Simulation summary

N12 predicts that the (001) surface of TaW2 in C2/m (18.2 Å film) has a DOS near E<sub>F</sub> (about ±0.2 eV) of 0.616 states/eV per atom.
PBEsol+D3 gives SrTeO4 in P2/c a computed bandgap of 1.93 eV.